Simulation summary

PBEsol run on CaRb₂Cl₂I₂ (I4/mmm, no. 139) (remark: without LO-TO splitting) finished: top zone-centre optical mode = 278 cm^-1
PBEsol run on Ca₂SrN₂ (P3̄m1, no. 164) (remark: without LO-TO splitting) finished: top zone-centre optical mode = 396 cm^-1
HSE06 run on GaV₄Ge (P4/mmm, no. 123), -2% equibiaxial strain in (001) (remark: without LO-TO splitting) finished: top zone-centre optical mode = 370 cm^-1
HSE06 run on Ir₂CaSrSi₂ (P4mm, no. 99) (remark: without LO-TO splitting) finished: top zone-centre optical mode = 387 cm^-1
r2SCAN run on Ca₅SrP₃At₃ (Cm, no. 8), under 6 GPa (remark: without LO-TO splitting) finished: top zone-centre optical mode = 310 cm^-1
PBEsol run on NiCo₃AgNb (R3m, no. 160), +1.5% equibiaxial strain in (0001) (remark: without LO-TO splitting) finished: top zone-centre optical mode = 382 cm^-1
HSE06 run on GaZn₂Ir₄Mg (P4/mmm, no. 123) (remark: without LO-TO splitting) finished: top zone-centre optical mode = 351 cm^-1
r2SCAN run on GaMnGe (P4/nmm, no. 129), under uniaxial strain of -2.4% in the [100] direction, other dimensions fixed (remark: without LO-TO splitting) finished: top zone-centre optical mode = 267 cm^-1
PET-OMat-S (machine-learned potential) run on Ga₄P₂AsSb (P3m1, no. 156), ε_[11̄00] = -2%, uniaxial (remark: without LO-TO splitting) finished: top zone-centre optical mode = 343 cm^-1
r2SCAN run on Zn₂MgRbKSe₄ (Cm, no. 8) (remark: without LO-TO splitting) finished: top zone-centre optical mode = 276 cm^-1
r2SCAN run on LaPdSi (I41md), +0.75% uniaxial strain along [110] (remark: without LO-TO splitting) finished: top zone-centre optical mode = 305 cm^-1
PET-OMat-S (machine-learned potential) run on AgCo₂Zr₂ (Immm, no. 71) (remark: without LO-TO splitting) finished: top zone-centre optical mode = 264 cm^-1